PET-OMat-S (machine-learned potential) run on Cs2VPbI6 in Fm-3m (remark: without LO-TO splitting) finished: highest Γ-point phonon frequency = 156 1/cm
SevenNet-0 (machine-learned potential) run on Zr₄CP₄ in I4/mmm, +1.5% biaxial strain in the (001) plane (remark: without LO-TO splitting) finished: highest Γ-point phonon frequency = 362 1/cm